DFT results

We ran PBEsol on a (110) slab of orthorhombic Mn4Si2Y (Cmmm, #65) (14.7 Å film) and found that its work function φ is 5.02 eV.
When a (101) slab of tetragonal CuFe4Rh5 (P4/mmm, #123) (5.8 Å film) is calculated with PBEsol, the surface energy γ is 2.61 J m-2.
When trigonal Cl2Mg2Se (P-3m1, #164) is calculated with rev-vdW-DF2, the computed E_gap is 2.94 eV.
When tin substituting for gallium in orthorhombic BaGa4O8Sr (Imm2, #44) (1 in 8) is calculated with optB88-vdW, the cell spin magnetic moment is 0.969 Bohr magnetons and the largest local magnetic moment (spin contribution) is 0.329 Bohr magnetons.
We ran mBEEF on a (111) slab of cubic Ba2IrO6 (Fm-3m, #225) (14.0 Å film) and found that its work function φ is 4.95 eV.
When orthorhombic BaO3Sn2 (Imma, #74) is calculated with r²SCAN, the computed E_gap is 0.91 eV.
We ran PBEsol on a neutral Rh vacancy in IrRhNiAl3 (P3m1) (36-atom cell, from the pure elements) and found that its formation energy E_f is 1.51 eV.
When cadmium substituting for aluminum (site 2 of 4) in triclinic Al4BGaP6 (P1, #1) (1 in 8) is calculated with MS-B86bl (remark: doubtful: it includes the strain energy of another functional's geometry), the substitutional energy is 2.17 eV.
When rhombohedral Mg2Pb2S5Sn (R3m, #160) is calculated with r²SCAN, the volume is 22.6 Å3/atom.
We ran WC on YBiO3 (R-3) and found that its formation energy from the elements is -2.43 eV per atom.
We ran LDA on Zn substituting for In in InAl2C (P63/mmc) (1 in 8) and found that its DOS near EF (about ±0.4 eV) is 0.187 states/eV per atom.
When a two-dimensional crystal of monoclinic HfSe8V2Zr (C2/m, #12) (2 layers) is calculated with r²SCAN, the total magnetic moment per atom is 0.19 μB per atom.
When a neutral Zr vacancy (14-fold site) in Zr6CoSe2 (P31m) (27-atom cell) is calculated with r²SCAN (remark: doubtful: the result may have an error that comes from the set-up or the analysis), the mean outward displacement of first-shell atoms from the defect site is -0.147 Å.
When a (010) slab of monoclinic Lu2O7Zr2 (C2/m, #12) (9.2 Å film) is calculated with r²SCAN, the ionisation energy is 6.28 eV.
We ran PBEsol on a (110) slab of tetragonal AlFeO4 (I4_1md, #109) (8.7 Å film) (remark: not the ground state) and found that its ionisation energy is 7.44 eV.
We ran BEEF-vdW on a neutral Pt vacancy (next to 1 Nb and 11 Pt) in NbPt7 (C2/m) (32-atom cell, Pt-rich) (remark: doubtful: it includes the strain energy of another functional's geometry) and found that its formation energy E_f is 1.34 eV.